| Compound | Symmetry | System | Method | Remark | Result |
|---|---|---|---|---|---|
| NbSi$_{2}$ | P6$_{2}$22, #180 | Bi solute, chemical potentials bounded by the elemental phases or spontaneous vacancy formation, competing compounds not considered | optB86b-vdW on r2SCAN geometries | the same calculation in r2SCAN missed its lab check | equilibrium activation energy for diffusion by the Si vacancy mechanism, relative to its most stable site (Nb-rich limit) 2.03 eV; activation energy for Si-vacancy-mediated diffusion at equilibrium under Si-rich conditions, referenced to the most stable site 2.83 eV |
| TiSi$_{2}$ | Cmcm, #63 | In solute, chemical potentials bounded by the elemental phases or spontaneous vacancy formation, competing compounds not considered | optB86b-vdW on r2SCAN geometries | the same calculation in r2SCAN missed its lab check | equilibrium activation energy for diffusion by the Si vacancy mechanism, relative to its most stable site (Ti-rich limit) 0.53 eV; activation energy for Si-vacancy-mediated diffusion at equilibrium under Si-rich conditions, referenced to the most stable site 1.38 eV |
| RhSi | Pnma, #62 | Ir solute, chemical potentials bounded by the elemental phases or spontaneous vacancy formation, competing compounds not considered | optB86b-vdW on r2SCAN geometries | the same calculation in r2SCAN missed its lab check; may not be converged with the cell's size; this route is in doubt | equilibrium activation energy for diffusion by the Si vacancy mechanism, relative to its most stable site (Rh-rich limit) 3.50 eV; activation energy for Si-vacancy-mediated diffusion at equilibrium under Si-rich conditions, referenced to the most stable site 8.20 eV |
| RuSi | Pm$\bar{3}$m, #221 | Mo solute, chemical potentials bounded by the elemental phases or spontaneous vacancy formation, competing compounds not considered | optB86b-vdW on r2SCAN geometries | the same calculation in r2SCAN missed its lab check; this route is in doubt | equilibrium activation energy for diffusion by the Si vacancy mechanism, relative to its most stable site (Ru-rich limit) 4.54 eV; activation energy for Si-vacancy-mediated diffusion at equilibrium under Si-rich conditions, referenced to the most stable site 6.35 eV |
| ZrSi$_{2}$ | Cmcm, #63 | Zn solute, chemical potentials bounded by the elemental phases or spontaneous vacancy formation, competing compounds not considered | RPBE on r2SCAN geometries | the same calculation in r2SCAN missed its lab check | equilibrium activation energy for diffusion by the Si vacancy mechanism, relative to its most stable site (Zr-rich limit) 1.33 eV; activation energy for Si-vacancy-mediated diffusion at equilibrium under Si-rich conditions, referenced to the most stable site 2.16 eV |
| WSi2 | I4/mmm | dissolved Ca, rich limits set by the pure elements or spontaneous vacancies, ignoring other compounds | PBEsol on r2SCAN geometries | the same calculation in r2SCAN missed its lab check; may not be converged with the cell's size; this route is in doubt | equilibrium activation energy for diffusion by the Si vacancy mechanism, relative to its most stable site (W-rich limit) 2.13 eV; activation energy for Si-vacancy-mediated diffusion at equilibrium under Si-rich conditions, referenced to the most stable site 4.36 eV |